Computed values

Q: What does r²SCAN give for ScAl2B6 (space group P6/mmm)?
A: The shear modulus is 149 GPa and the Young's modulus is 358 GPa.

Task: estimate the r²SCAN result for GdV2O4 (space group Pnma).
Answer: shear modulus 94 GPa and Young's modulus 241 GPa

Task: estimate the r²SCAN result for Sr3Ni7N4 (space group Immm).
Answer: shear modulus 43 GPa and Young's modulus 113 GPa

Q: What does r2SCAN+rVV10 give for Nd4AsTe3 (space group C2/m)?
A: The shear modulus is 34 GPa and the Young's modulus is 87 GPa.

Q: What does r²SCAN give for ReNi2 (space group Immm)?
A: The shear modulus is 127 GPa and the Young's modulus is 333 GPa.

Q: What does r²SCAN give for CaPb2RuO6 (space group P21/c)?
A: The shear modulus is 37 GPa and the Young's modulus is 100 GPa.

Task: estimate the r²SCAN result for Zn2InCr3S8 (space group R-3m).
Answer: shear modulus 43 GPa and Young's modulus 112 GPa

Q: What does r²SCAN give for ScZr4N4 (space group I4/m)?
A: The shear modulus is 129 GPa and the Young's modulus is 320 GPa.

Q: What does r²SCAN give for CaMg(AsO4)(OH) (space group P212121)?
A: The shear modulus is 57 GPa and the Young's modulus is 142 GPa.

Q: What does r2SCAN+rVV10 give for Ba3SiBr2 (space group Immm)?
A: The shear modulus is 13 GPa and the Young's modulus is 33 GPa.

Task: estimate the r²SCAN result for Sc2RhB6 (space group Pbam).
Answer: shear modulus 182 GPa and Young's modulus 429 GPa

Q: What does r²SCAN give for LaCoN3 (space group P21/c)?
A: The shear modulus is 38 GPa and the Young's modulus is 103 GPa.